Calculated properties

Formula; Space group; Case; Theory; Remark; Result
NiSn; P63/mmc; with the lattice vectors of AuSn; LDA (VWN); -; total magnetic moment per atom 0.00 μ_B/atom
MnPd2Pt; P4/mmm; -; MS-B86bl; -; heat of formation -0.40 eV atom⁻¹
HgCd4STe4; R3m; -; HSEsol; -; calculated bandgap energy 0.67 eV
NaRhTe2; R-3m; -; TM; doubtful: the gap is so narrow that the bands may be inverted; average electron effective mass 0.39 m_e